Formula, Space group, System, Method, Remark, Result
TiRu5Si4, P4/mmm, -, r2SCAN, -, electronic DOS in a window of about ±0.2 eV centered on the Fermi energy 0.221 states/eV per atom
GaAg₂BaGe, I4mm, -, LDA+U, -, electronic DOS in a window of about ±0.2 eV centered on the Fermi energy 0.411 states/eV per atom
GaIr₂Sr₂Ge, P4mm, -, r2SCAN-L, -, electronic DOS in a window of about ±0.2 eV centered on the Fermi energy 0.520 states/eV per atom
NbTa, Fd3̄m, -, LDA, -, electronic DOS in a window of about ±0.2 eV centered on the Fermi energy 1.336 states/eV per atom; mean Fermi speed 5.671 10⁵ m/s
Ru2CoAl3, P-3m1, -, AM05, -, electronic DOS in a window of about ±0.2 eV centered on the Fermi energy 0.736 states/eV per atom
Ta2Mo3Ni, R-3m, -, rSCAN, -, electronic DOS in a window of about ±0.2 eV centered on the Fermi energy 1.198 states/eV per atom
CoMoN2, P63mc, -, LDA, -, electronic DOS in a window of about ±0.2 eV centered on the Fermi energy 0.715 states/eV per atom; spin polarisation in the vicinity of the Fermi level -27.52 %; maximum local spin moment 0.590 μ_B
ZnYLaCa, I4/mmm, -, PBEsol+U, -, electronic DOS in a window of about ±0.2 eV centered on the Fermi energy 1.215 states/eV per atom
TiTa2Cr, P4/mmm, -, AM05, -, electronic DOS in a window of about ±0.2 eV centered on the Fermi energy 1.543 states/eV per atom; mean Fermi speed 3.312 10⁵ m/s
MoHf₃N, Pm3̄m, -, r2SCAN, -, electronic DOS in a window of about ±0.2 eV centered on the Fermi energy 0.490 states/eV per atom
RhIrLa, Imma, -, PBEsol, -, "electronic DOS in a window of about ±0.2 eV centered on the Fermi energy 0.546 states/eV per atom; VRH shear modulus G 59.89 GPa; aggregate Young's modulus Y (VRH) 161.2 GPa; Drude ħω_p (rms average over x, y and z) 2.979 eV; mean ρ_0 × λ over crystal directions 22.91 10⁻¹⁶ Ω m²; Poisson's ratio (Voigt–Reuss–Hill average) 0.346"
Ni₃Nb, Pm3̄m, -, r2SCAN+SOC, -, electronic DOS in a window of about ±0.2 eV centered on the Fermi energy 1.474 states/eV per atom; maximum local spin moment 0.318 μ_B; highest atom-resolved orbital moment m_L in absolute value 0.025 μ_B
AuPt₅, P6̄2m, -, PBEsol, -, "electronic DOS in a window of about ±0.2 eV centered on the Fermi energy 1.708 states/eV per atom; Drude ħω_p (rms average over x, y and z) 5.681 eV; free-carrier plasma energy in the c direction 5.147 eV; mean ρ_0 × λ over crystal directions 5.759 10⁻¹⁶ Ω m²; ρλ perpendicular to the c-axis 5.502 10⁻¹⁶ Ω m²; c-axis resistivity scaling figure of merit (ρ_0λ) 6.353 10⁻¹⁶ Ω m²"
Pt3SSe3Te2, P3m1, -, r2SCAN, -, electronic DOS in a window of about ±0.2 eV centered on the Fermi energy 0.233 states/eV per atom
Pd₅Ru, P6̄2m, -, LDA, -, electronic DOS in a window of about ±0.2 eV centered on the Fermi energy 1.901 states/eV per atom
PbMn₅, Cmmm, -, PBEsol, -, electronic DOS in a window of about ±0.2 eV centered on the Fermi energy 0.999 states/eV per atom; spin polarisation in the vicinity of the Fermi level -6.02 %; VRH shear modulus G 93.96 GPa; aggregate Young's modulus Y (VRH) 240.4 GPa; maximum local spin moment 3.084 μ_B; Poisson's ratio (Voigt–Reuss–Hill average) 0.280
NiYB₂, Amm2, fixed YNiC₂ cell, LDA, -, electronic DOS in a window of about ±0.2 eV centered on the Fermi energy 0.684 states/eV per atom; mean Fermi speed 2.545 10⁵ m/s
LuSrO₄, Cm, -, TM, "doubtful: a missing or small moment may come from starting with too little spin, or none", electronic DOS in a window of about ±0.2 eV centered on the Fermi energy 1.022 states/eV per atom
Ti5AlC2, P-6m2, on the lattice of Zr5AlC2, PBEsol, -, electronic DOS in a window of about ±0.2 eV centered on the Fermi energy 0.848 states/eV per atom
Zr₃SeTe₅, P3m1, (0001)-plane biaxial strain: +1.6%, rVV10, -, electronic DOS in a window of about ±0.2 eV centered on the Fermi energy 0.283 states/eV per atom; strain-induced change in total energy 3.957 meV/atom; mean biaxial stress (tension positive) 1.344 GPa
CuSr₂, I4/mmm, fixed Sr₂Au cell, LDA, doubtful, electronic DOS in a window of about ±0.2 eV centered on the Fermi energy 0.968 states/eV per atom; mean Fermi speed 3.908 10⁵ m/s
CaSrBr₂, R3̄m, [11̄00] axis strained uniaxially by -1.5%, BLYP, -, electronic DOS in a window of about ±0.2 eV centered on the Fermi energy 0.526 states/eV per atom; mean Fermi speed 3.296 10⁵ m/s; strain-induced change in total energy 0.534 meV/atom; uniaxial stress (tension positive) -0.241 GPa
NaK₃N₄I₂, Cm, -, r2SCAN+SOC, -, electronic DOS in a window of about ±0.2 eV centered on the Fermi energy 0.606 states/eV per atom
HfNiP, P-6m2, +1.2% biaxial strain in the (0001) plane, PBEsol, -, electronic DOS in a window of about ±0.2 eV centered on the Fermi energy 0.553 states/eV per atom; mean Fermi speed 4.239 10⁵ m/s; strain-induced change in total energy 4.719 meV/atom; mean biaxial stress (tension positive) 4.567 GPa